Crystal; Space group; Method; Result
MnSb3; Im-3, no. 204; r²SCAN+rVV10; "electric field gradient (EFG) Vzz at manganese nuclei 0.82 ×10²¹ V/m²; quadrupole asymmetry parameter for manganese 0.37; magnitude of the Mn quadrupole coupling constant 6.51 MHz; highest Mn NQR frequency 1.90 MHz; electric field gradient (EFG) Vzz at antimony nuclei -21.5 ×10²¹ V/m²; quadrupole asymmetry parameter for antimony 0.70"
Sc3Ag4Ga2; C2/m; r2SCAN; "electric field gradient (EFG) Vzz at gallium nuclei 11.4 ×10²¹ V/m²; quadrupole asymmetry parameter for gallium 0.05; magnitude of the Ga quadrupole coupling constant 47.2 MHz; highest Ga NQR frequency 23.6 MHz"